Calculated properties

HSE06 run on BP2Ru3Sc3 (P-62m, #189), (10-10) slab, 5.6 Å slab (remark: doubtful: it includes the strain energy of another functional's geometry) finished: surface energy σ = 2.3 J m⁻²
r2SCAN run on RhTi3Zn2 (P4mm, #99), (1 1 0) slab, 4.4 Å slab finished: surface energy σ = 1.8 J m⁻²